Calculated properties

DFT-r2SCAN gives H interstitial near the m-ZrO2(001)/a-SiO2 interface (at a depth of 4.7 Å from interface 1 in m-ZrO2, coordination 1 O at q = +1, 3 Zr at q = -1) (remark: one site in one model; a metastable level in HSE06; the H stays a proton, with its electrons on the stack's own atoms; the same calculation in HSE06 missed its lab check) a thermodynamic transition level ε(+1/0) referenced to the valence band maximum of monoclinic ZrO2 of 4.11 eV and a thermodynamic transition level ε(0/-1) referenced to the valence band maximum of monoclinic ZrO2 of 2.30 eV.